Compound & Space group & Case & Theory & Remark & Result \\
\hline
ordered Mg$_{0.75}$Zn$_{0.25}$Se & P$\bar{4}$3m, cubic & H$_{\mathrm{i}}$ center & HSE & - & transition level above valence band (+1/-1) 1.98 eV; transition level below conduction band (+1/-1) 1.27 eV \\
2H-MoS$_2$ & - & Ni$_{\mathrm{Mo}}$ center & r2SCAN+rVV10 with HSE06 band edges & The perfect crystal gains by a distortion that a defect or a carrier set off in another calculation, so it is probably unstable at 0 K, and these numbers are for the undistorted form & zero phonon line (electron capture at charge 0) 0.82 eV; relaxation energy (electron capture at charge 0) 0.07 eV; emission peak if radiative (electron capture at charge 0) 0.75 eV; emission width at 300 K (electron capture at charge 0) 0.14 eV \\
InGaAs2 & I-42d & Si on Ga's site, in the growth that favours it most & r2SCAN+rVV10 with HSE06 band edges & further charges may be stable & formation energy with Fermi level in mid gap 0.06 eV \\
Sr$_3$Pd$_2$Sb$_4$ (100) & C2/m, monoclinic & top layer a half layer of Sr, then Sb & r2SCAN+rVV10 & - & outer atoms move out from slab middle (Sr) -0.15 Å \\
rutile SnO$_2$ & P4$_2$/mnm, tetragonal & (Zn$_{\mathrm{Sn}}$ + Ta$_{\mathrm{Sn}}$) complex & HSE & - & transition level above valence band (+1/0) 0.43 eV; transition level below conduction band (+1/0) 2.41 eV; transition level above valence band (0/-1) 0.90 eV; transition level below conduction band (0/-1) 1.95 eV \\
Ag$_3$NbS$_4$ & P$\bar{4}$3m, cubic & Ni$_{\mathrm{Nb}}$ center & r2SCAN+rVV10 with HSE06 band edges & further charges may be stable & zero phonon line (electron capture at charge 0) 1.54 eV; relaxation energy (electron capture at charge 0) 0.12 eV; mean phonon energy (electron capture at charge 0) 35 meV; lower bound on the Huang Rhys factor (electron capture at charge 0) 3.6; classical barrier to nonradiative capture (electron capture at charge 0) 4.02 eV; emission peak if radiative (electron capture at charge 0) 1.41 eV \\
BaGeTeO6 & P-6c2 & Te vacancy & r2SCAN with HSE06 band edges & - & transition level above valence band (-1/-2) 3.55 eV; transition level below conduction band (-1/-2) 1.40 eV; transition level above valence band (-3/-4) 4.40 eV; transition level below conduction band (-3/-4) 0.55 eV \\
monoclinic ZrO2 & P21/c & C on O's site next to La on Zr's site & HSE & the host may rearrange around C_O–La_Zr(+5); C_O–La_Zr(+5) may not be converged & transition level above valence band (+5/+3) 2.60 eV; transition level below conduction band (+5/+3) 2.60 eV \\